We ran r2SCAN on Sc6YLa in P-6m2 and found that its density of states at the Fermi energy is 1.13 per eV per atom.
When TaNi8Rh6 in P-1 is calculated with r2SCAN, the density of states at the Fermi energy is 0.95 per eV per atom.